Computed values

formula; system; theory; remark; BE(Ge 3d5/2) relative to E_vac of the surface prior to adsorption (single-line experimental calibration) [eV]; ΔEB(Ge 3d5/2) relative to the substrate line [eV]
bare Ge(100), with buckled dimers (p(2×2)); "surface Ge atom (bonded to H and 3 Ge; 0.4 Å below the adsorbate-free surface's top heavy atom) beside the adsorbed product of the step H2S → SH* + H* (H2S dissociates at a bond to H), coverage 0.78 per nm²"; HSE06 ΔSCF on r2SCAN+rVV10 geometries; "its lab check passed, but had no case like this; a 3p hole stands in for the 3d one; the product may have lower forms"; 34.00; 0.18